compound, case, functional, remark, result
α-cristobalite SiO2(101) with 2.4 OSiMe3 and 2.4 OH per nm², "C atom (in a molecule with no bond to the surface; bonded to 3 H and C) of intact adsorbed BuPO3H2, coverage 0.61 per nm²", r2SCAN ΔSCF on r2SCAN+rVV10 geometries, not checked against measurements; one of several forms of this termination, core-level C 1s binding-energy shift (relative to C bonded to 3 H and C in gaseous BuPO3H2) -0.55 eV; initial-state part of the C 1s shift (relative to C bonded to 3 H and C in gaseous BuPO3H2) 0.06 eV; final-state (screening) part of the C 1s shift (relative to C bonded to 3 H and C in gaseous BuPO3H2) -0.61 eV
bare monoclinic HfO2(-111), "C atom (in CF; bonded to F, and to O and Hf of the surface) of reacted CF2 (split into CF (on Hf and O) and F (on Hf)), coverage 0.76 per nm²", r2SCAN ΔSCF on r2SCAN+rVV10 geometries, "not checked against measurements; other products may be lower; less sure, as electrons probably drifted into a level that the hole pulls down", EB(C 1s) − EB(C 1s of C bonded to 2 F in gas-phase CF₂) -4.59 eV; final-state component ΔE_final of the C 1s shift from C bonded to 2 F in CF₂ gas -3.18 eV